According to r2SCAN, B1 Li3 O8 P2 (space group P-1, no. 2) (temperature: 600 K) has a κph of 2.3 W m⁻¹ K⁻¹, an isotope-pure lattice thermal conductivity (LTC) of 2.3 W m⁻¹ K⁻¹, a lattice contribution to the thermal conductivity with 100 nm grains of 2.2 W m⁻¹ K⁻¹, a thermal diffusivity due to phonons of 0.65 mm²/s, an isochoric heat capacity per unit volume of 3.51 MJ/(m³ K) and a heat-capacity-weighted mean anharmonic linewidth relative to frequency (%) of 7.7.
According to r2SCAN, Cr3 Mg2 Ni1 S8 (space group R-3m, no. 166) (temperature: 300 K) (remark: metallic, and in good metals electrons carry most of the heat; the lattice part leaves out scattering by electrons, so may be too high) has a κph of 6.1 W m⁻¹ K⁻¹, an isotope-pure lattice thermal conductivity (LTC) of 6.1 W m⁻¹ K⁻¹, a lattice contribution to the thermal conductivity with 100 nm grains of 3.8 W m⁻¹ K⁻¹, a thermal diffusivity due to phonons of 3.1 mm²/s, an isochoric heat capacity per unit volume of 1.97 MJ/(m³ K) and a heat-capacity-weighted mean anharmonic linewidth relative to frequency (%) of 1.4.
According to r2SCAN, ilmenite-type MgGeO3 (temperature: 300 K) has a κL along a of 18 W m⁻¹ K⁻¹, a b-direction phonon thermal conductivity kph of 18 W m⁻¹ K⁻¹ and a phonon thermal conductivity parallel to c of 14 W m⁻¹ K⁻¹.
At the r²SCAN+rVV10 level, Cd2 K1 P2 Rb1 (space group P-3m1, no. 164) (temperature: 300 K) shows a κL along a of 2.6 W m⁻¹ K⁻¹, a b-direction phonon thermal conductivity kph of 2.6 W m⁻¹ K⁻¹ and a phonon thermal conductivity parallel to c of 0.93 W m⁻¹ K⁻¹.
According to r2SCAN, Bi2 Br1 O4 Yb1 (space group P4/mmm, no. 123) (temperature: 600 K) has a κL along a of 4.6 W m⁻¹ K⁻¹, a b-direction phonon thermal conductivity kph of 4.6 W m⁻¹ K⁻¹ and a phonon thermal conductivity parallel to c of 0.82 W m⁻¹ K⁻¹.
At the r2SCAN level, C10 Cs1 (space group Im-3, no. 204) (temperature: 300 K) shows a κph of 1.3 W m⁻¹ K⁻¹, an isotope-pure lattice thermal conductivity (LTC) of 1.5 W m⁻¹ K⁻¹, a lattice contribution to the thermal conductivity with 100 nm grains of 1.1 W m⁻¹ K⁻¹, a thermal diffusivity due to phonons of 0.99 mm²/s, an isochoric heat capacity per unit volume of 1.35 MJ/(m³ K) and a heat-capacity-weighted mean anharmonic linewidth relative to frequency (%) of 0.57.
At the r²SCAN+rVV10 level, ordered Sr0.375Ca0.625Te (space group R-3m, no. 166) (temperature: 600 K) shows a κL along a of 2.7 W m⁻¹ K⁻¹, a b-direction phonon thermal conductivity kph of 2.7 W m⁻¹ K⁻¹ and a phonon thermal conductivity parallel to c of 3.1 W m⁻¹ K⁻¹.
According to r²SCAN+rVV10, As4 Ba2 Ca1 In2 (space group C2/m, no. 12) (temperature: 600 K) has a κph of 0.82 W m⁻¹ K⁻¹, an isotope-pure lattice thermal conductivity (LTC) of 0.82 W m⁻¹ K⁻¹, a lattice contribution to the thermal conductivity with 100 nm grains of 0.69 W m⁻¹ K⁻¹, a thermal diffusivity due to phonons of 0.57 mm²/s, an isochoric heat capacity per unit volume of 1.43 MJ/(m³ K) and a heat-capacity-weighted mean anharmonic linewidth relative to frequency (%) of 6.2.